## Ag2CO3 (silver carbonate) (P2_1/m), neutral silver vacancy (V_Ag), Ag-rich regime
r²SCAN results
energy of formation with atoms fixed at their unrelaxed positions: 0.82 eV